Simulation summary

With r²SCAN+U, we obtain for FeO in C2/c a mean on site force constant (Fe) of 151 N/m and a mean on site force constant (O) of 143 N/m.

With r²SCAN+U+rVV10, we obtain for Mn3CdBr8 in No. 166 a mean on site force constant (Cd) of 81 N/m, a mean on site force constant (Mn) of 74 N/m and a mean on site force constant (Br) of 65 N/m.

With r²SCAN+U, we obtain for epsilon-FeO(OH) in Pmn21 a mean on site force constant (Fe) of 248 N/m, a mean on site force constant (O) of 275 N/m and a mean on site force constant (H) of 220 N/m.

With DFT (r2SCAN), we obtain for Sr5V3O12Br in P63/m a mean on site force constant (Sr) of 102 N/m, a mean on site force constant (V) of 830 N/m, a mean on site force constant (O) of 230 N/m and a mean on site force constant (Br) of 58 N/m.